First-principles data

r²SCAN predicts that the YAg$_{2}$Zn$_{3}$(10$\bar{1}$1) surface in P6/mmm (YZn$_{2}$ termination above Ag) has a work function of 3.63 eV.

r²SCAN gives the Ca$_{4}$Rh$_{3}$H$_{12}$(110) surface in Im$\bar{3}$m (a half layer of H termination above Ca$_{2}$RhH$_{2}$) a work function of 3.26 eV.

r²SCAN gives the MgAs$_{2}$(110) surface in I4$_{1}$22 (a half layer of Mg termination above 2 As, from the bulk band edges) an electron affinity of 3.44 eV.

r2SCAN with HSE06 band edges gives a substitutional tin impurity at the arsenic site in TaRuAs in F$\bar{4}$3m (under the most favorable growth conditions for the defect) a formation energy with Fermi level in mid gap of 0.67 eV.

r2SCAN with HSE06 band edges gives a lanthanum monovacancy in double perovskite La$_{2}$ZnPtO$_{6}$ (remark: further charges may be stable) an emission width at 300 K (electron capture at charge -2) of 0.53 eV.

r2SCAN+rVV10 with HSE06 band edges gives a substitutional lithium impurity at the zinc site in Cd$_{4}$ZnSe$_{5}$ in R3m (under the most favorable growth conditions for the defect) (remark: further charges may be stable) a formation energy with Fermi level at valence band top (charge +1) of 0.95 eV, a formation energy with Fermi level at valence band top (charge 0) of 0.71 eV and a formation energy with Fermi level at valence band top (charge -1) of 0.82 eV.

r2SCAN on a learned potential's paths gives migration of the platinum interstitial in LaPt$_{2}$AlSi in P4/nmm (path: the easiest that leads in all three directions) a migration barrier in all three directions of 1.53 eV.

r2SCAN+rVV10 with HSE06 band edges gives N on As's site in BaGe2As2 in P42mc (in the growth that favours it most) a formation energy with Fermi level at valence band top (charge 0) of 1.67 eV.

r2SCAN with HSE06 band edges predicts that a substitutional lithium impurity at the magnesium site in high-temperature clinoenstatite (MgSiO$_{3}$) (4e (0, 0.74, 0.25), under optimal growth conditions for forming this defect) (remark: further charges may be stable) has a formation energy with Fermi level at valence band top (charge 0) of 1.20 eV and a formation energy with Fermi level at valence band top (charge -1) of 3.18 eV.

r²SCAN predicts that the C14 NbMn$_{2}$(10$\bar{1}$1) surface (a half layer of Mn termination above 2 Mn) has a surface energy of 2.43 J/m2.

r2SCAN with HSE06 band edges predicts that an oxygen monovacancy in CaVAsO$_{6}$ in P$\bar{3}$1c (remark: further charges may be stable; By its imaginary polar vibration the perfect crystal would distort at 0 K, and these numbers are for the undistorted form) has a transition level above valence band (+2/+1) of 2.11 eV and a transition level below conduction band (+2/+1) of 1.00 eV.

r2SCAN+rVV10 gives the SnGeTe$_{2}$(0001) surface in R$\bar{3}$m (a half layer of Sn termination above Te) a surface energy of 0.41 J/m2.

HSE06 gives Mg on Cu's site in AgCuCdSiTe4 in I-4 a transition level above valence band (+1/0) of 1.15 eV and a transition level below conduction band (+1/0) of 0.01 eV.

HSE06 predicts that a substitutional bromine impurity at the selenium site in Y$_{2}$Se$_{3}$ in Fddd (Wyckoff position 16e at (0.37, 0.12, 0.12)) has a transition level above valence band (+1/0) of 2.05 eV and a transition level below conduction band (+1/0) of 0.03 eV.

r²SCAN gives the Cu3Au-type TiPt$_{3}$(110) surface (a half layer of Pt termination above TiPt) an outer atoms move out from slab middle (Pt) of -0.12 Å.

r2SCAN+rVV10 predicts that the MgHgZn$_{2}$Se$_{4}$(102) surface in I$\bar{4}$2m (MgHgZn$_{2}$Se$_{4}$ termination above MgHgZn$_{2}$Se$_{4}$) has a tensile surface stress averaged over directions of 0.3 N/m.

r2SCAN+rVV10 gives the La$_{6}$SbP$_{2}$Te$_{3}$(001) surface in C2/m (a half layer of Sb termination above La) a work function of 3.75 eV.

HSE06 predicts that a substitutional arsenic impurity at the selenium site in LaSe$_{2}$ in P2$_{1}$/c (Wyckoff position 4e at (0.5, 0.68, 0.38)) has a transition level above valence band (0/-1) of 0.00 eV and a transition level below conduction band (0/-1) of 0.68 eV.

HSE06 gives As on N's site next to Fe on Ga's site in wurtzite GaN in P63mc a net spin moment (charge +2) of 3 μB, a net spin moment (charge +1) of 4 μB, a net spin moment (charge 0) of 5 μB and a net spin moment (charge -1) of 4 μB.

r²SCAN gives the C40 HfSn$_{2}$(10$\bar{1}$0) surface (a half layer of Hf termination above 2 Sn) a surface energy of 1.17 J/m2.

r2SCAN+rVV10 with HSE06 band edges predicts that interstitial Cl in TaI2Cl3 in P-1 (in equilibrium with the phases into which the crystal would decompose) has a formation energy with Fermi level in mid gap of 2.33 eV.

DD-RSH-CAM predicts that K on Tb's site in KTbS2 in R-3m (remark: 4f levels left out) has a transition level above valence band (0/-1) of 0.98 eV, a transition level below conduction band (0/-1) of 2.97 eV, a transition level above valence band (-1/-2) of 1.02 eV and a transition level below conduction band (-1/-2) of 2.92 eV.

r2SCAN+rVV10 with HSE06 band edges predicts that a substitutional fluorine impurity at the tellurium site in Zn$_{4}$Te$_{3}$Se in P$\bar{4}$3m (under the most favorable growth conditions for the defect) has a formation energy with Fermi level at valence band top (charge +1) of 0.59 eV, a formation energy with Fermi level at valence band top (charge 0) of 2.33 eV and a formation energy with Fermi level at valence band top (charge -1) of 3.17 eV.

r2SCAN with HSE06 band edges predicts that a substitutional aluminum impurity at the germanium site in Hf$_{3}$GeO$_{8}$ in I$\bar{4}$2m has an emission width at 300 K (electron capture at charge 0) of 0.80 eV.